Calculated properties

* Cs2AgNbS4 (Fddd): r2SCAN+rVV10 heat of formation -1.2 eV per atom
* ordered SnTe0.75Se0.25 (P2/c): r2SCAN+rVV10 heat of formation -0.3 eV per atom
* CoFeCa2B2 (P-4m2): r²SCAN heat of formation -0.2 eV per atom
* CoHfAs (Pnma): r2SCAN+rVV10 heat of formation -0.8 eV per atom
* CuAl2-type FeGe2: r²SCAN heat of formation 0.1 eV per atom
* Bi2NiZr6 (P-62m): r²SCAN heat of formation -0.4 eV per atom
* NiVNb (Amm2): r²SCAN heat of formation -0.2 eV per atom
* CuPd6Ti (P4/mmm): r²SCAN heat of formation -0.4 eV per atom
* MnFe3Al4 (I4/mmm): r²SCAN heat of formation -0.2 eV per atom
* SbHPOCl3F6 (Pnma): r2SCAN+rVV10 heat of formation -1.9 eV per atom
* RbAg2FeV2O8 (P-3): r2SCAN+U heat of formation -1.8 eV per atom
* Ir2Ge3 (R-3c): r²SCAN heat of formation -0.2 eV per atom